{"compound": "Hf3C2O(0 0 1) slab", "space_group": "#12", "method": "DFT-r2SCAN", "E_surf [J/m²]": 2.02}
{"compound": "Ba3TlN(1 0 0) slab", "space_group": "#12", "method": "DFT-r2SCAN", "E_surf [J/m²]": 0.32}
{"compound": "Y6Co2Hg(1 1 0) slab", "space_group": "#71", "method": "DFT-r2SCAN", "E_surf [J/m²]": 0.96}
{"compound": "perovskite YGaO3(0 0 1) slab", "space_group": "#62", "method": "r2SCAN+rVV10", "E_surf [J/m²]": 1.79}
{"compound": "BiCu8Ga7O16(1 3 0) slab", "space_group": "#12", "method": "DFT-r2SCAN", "E_surf [J/m²]": 0.69}
{"compound": "Sr2La8ZrSi5O26(1 0 0) slab", "space_group": "#1", "method": "DFT-r2SCAN", "E_surf [J/m²]": 0.88}
{"compound": "SbTe2(10-11) slab", "space_group": "#164", "method": "rev-vdW-DF2", "E_surf [J/m²]": 0.34}
{"compound": "CsAsSe2", "space_group": "P21/c", "system": "(011) surface", "method": "r2SCAN+rVV10", "E_surf [J/m²]": 0.27}
{"compound": "BeIn2GeN4(1 0 0) slab", "space_group": "#31", "method": "r2SCAN+rVV10", "E_surf [J/m²]": 1.73}
{"compound": "Y4CdS2(1 3 0) slab", "space_group": "#63", "method": "r2SCAN+rVV10", "E_surf [J/m²]": 1.03}
{"compound": "La4Ir(0 0 1) slab", "space_group": "#141", "method": "DFT-r2SCAN", "E_surf [J/m²]": 0.78}
{"compound": "Y15WO18(O2)7(1 2 0) slab", "space_group": "#8", "method": "DFT-r2SCAN", "remark": "may be polar", "E_surf [J/m²]": 0.77}
{"compound": "molybdenum triboride(01-15) slab", "space_group": "#166", "method": "DFT-PBEsol", "E_surf [J/m²]": 3.47}
{"compound": "Ba3SrMo4O16(0 1 1) slab", "space_group": "#1", "method": "DFT-r2SCAN", "E_surf [J/m²]": 0.44}
{"compound": "Pd6Au5Bi(1 0 0) slab", "space_group": "#71", "method": "RPBE", "E_surf [J/m²]": 0.82}
{"compound": "LaB5C(1 1 0) slab", "space_group": "#99", "method": "DFT-r2SCAN", "E_surf [J/m²]": 1.16}
{"compound": "WSe7F48(10-14) slab", "space_group": "#148", "method": "r2SCAN+rVV10", "E_surf [J/m²]": 0.12}
{"compound": "Sr3Rh2Sb2(0 0 1) slab", "space_group": "#57", "method": "r2SCAN+rVV10", "E_surf [J/m²]": 0.93}
{"compound": "Mn2CoAl2B2", "space_group": "Cmmm", "system": "(101) surface", "method": "DFT-r2SCAN", "E_surf [J/m²]": 2.14}
{"compound": "FePtSb4(1 0 1) slab", "space_group": "#10", "method": "DFT-r2SCAN", "E_surf [J/m²]": 0.99}
{"compound": "NiIrSi(1 1 0) slab", "space_group": "#216", "system": "nonmagnetic calculation", "method": "DFT-r2SCAN", "E_surf [J/m²]": 2.24}
{"compound": "LiCdInSe3(1 0 0) slab", "space_group": "#4", "method": "r2SCAN+rVV10", "E_surf [J/m²]": 0.43}
{"compound": "Sr6Ga5N(01-15) slab", "space_group": "#167", "method": "DFT-r2SCAN", "E_surf [J/m²]": 0.67}
{"compound": "AgHgBr3(0 0 1) slab", "space_group": "#12", "method": "r2SCAN+D4", "E_surf [J/m²]": 0.11}